First-principles data

*SiH2F2 → *SiHF2 + *H over Mo(110) was studied in r2SCAN+rVV10//rev-vdW-DF2 (remark: not checked against measurements), where its reaction energy (each species adsorbed separately) equals -0.21 eV.
Within r2SCAN+rVV10//rev-vdW-DF2, the reaction SiClOH* → SiOH* + Cl* on Si-terminated tetragonal MoSi2(112) (remark: not checked against measurements; the surface itself rearranges) is found to have a reaction energy (each species adsorbed separately) of -0.27 eV.
Within RPBE//rev-vdW-DF2, the bond-breaking step that turns adsorbed CH2OH into adsorbed HCHO plus hydrogen adatom on Al/Rh-terminated RhAl(110) (remark: not checked against measurements) is found to have a reaction energy (each species adsorbed separately) of -0.21 eV.
Within r2SCAN+rVV10//rev-vdW-DF2, *COH → *CO + *H over Ir(211) (remark: not checked against measurements) is found to have a reaction energy (each species adsorbed separately) of -1.26 eV.
dissociation of adsorbed CCN into C2* and N* on Si-terminated TaSi2(10-12) was studied in RPBE//rev-vdW-DF2 (remark: not checked against measurements; the surface itself rearranges), where its reaction energy (each species adsorbed separately) equals -0.27 eV.
The reaction N-H* + B2H6 → N-B2H5* + H2 on NH2/OH/NH-terminated amorphous Si2N2O (1.7, 3.4 and 3.4 groups/nm², respectively) (A = 1.18 nm² per cell) was studied in ωB97M-V//r2SCAN+rVV10 (remark: not checked against measurements; its edge-sharing tetrahedra may be unusually reactive; one patch of a glass that a learned potential made; other bonds change too; the slab has a lower form), where its reaction energy (from the separated reactants to the adsorbed products) equals -0.70 eV, its reaction energy (from the separated reactants to the separated products) equals -0.61 eV and its desorption energy of the gaseous product equals 0.09 eV.
Within rev-vdW-DF2//r2SCAN+rVV10, the ligand transfer F* + SiHCl(CH3)2 → Cl* + SiHF(CH3)2, which hands Cl to a top Al atom (originally bonded to 3 O and 3 F) on fluorine-passivated α-Al2O3(0001) with 15.3 fluorine atoms per nm² (surface area of 1.37 nm² per cell) (remark: not checked against measurements; a surface atom is also pulled from its site; the product has a lower form) is found to have a reaction energy (from the separated reactants to the separated products) of 2.14 eV and a desorption energy of the gaseous product of 0.79 eV.
The reaction SiH2Cl2(g) → SiH2Cl* + Cl* (dissociative adsorption; SiH2Cl goes to the Si atom and Cl to the Sb atom) at the two atoms of one dimer (bare Si and bare Sb) on otherwise H-terminated Si(001)-(2×1) (A = 2.36 nm² per surface cell) was studied in rev-vdW-DF2//r2SCAN+rVV10 (remark: not checked against measurements; other bonds change too; the surface rearranged as it relaxed), where its reaction energy (from the separated reactants to the product) equals -0.13 eV.
the surface reaction NH3* + F* ⟶ NH2* + HF* on the Rh(111) slab was studied in optB88-vdW//rev-vdW-DF2 (remark: not checked against measurements), where its reaction energy (each species adsorbed separately) equals 0.39 eV.
Within r2SCAN+rVV10, the reaction HfCp(NMe2)3 → Hf(C5H5)(NMe2)2* + NMe2* (HfCp(NMe2)3 = (cyclopentadienyl)tris(dimethylamido)hafnium) on amorphous Ta2O5 with 4.7 OH per 100 Å² of surface (A = 1.27 nm² per cell) (remark: not checked against measurements; one patch of a glass that a learned potential made; the slab has a lower form) is found to have a reaction energy (from the separated reactants to the adsorbed products) of -2.01 eV.
Within RPBE//rev-vdW-DF2, CH3C(CH3)CH3* → CH3C(CH2)CH3* + H* on the Mo/N-terminated β-Mo2N(001) surface (remark: not checked against measurements) is found to have a reaction energy (each species adsorbed separately) of -0.13 eV.
Within r2SCAN+rVV10, the reaction Hf(NO3)4 → HfN4O12* (with its ring open) at a full inhibitor layer of (dimethylamino)trimethylsilane (bound by SiMe3(NMe2) → SiC5H14N* + ½ H2; 1.9 per nm²), less one molecule per cell, on Ru (0001), bare (A = 1.57 nm² per cell) (remark: not checked against measurements; other bonds change too) is found to have a reaction energy (from the separated reactants to the adsorbed products) of -10.03 eV.